We ran DFT-PBE on CrN (I4/mmm) (+1% biaxial strain parallel to (001)) and found that its magnetic moment is 0.0 μB/atom.
When HfTi3 (Imm2) (-2.4% uniaxial strain along [100]) is calculated with DFT-PBE, the average DOS within approximately ±0.2 eV of the Fermi level is 1.053 states/eV per atom and the average Fermi velocity is 2.635 10⁵ m/s.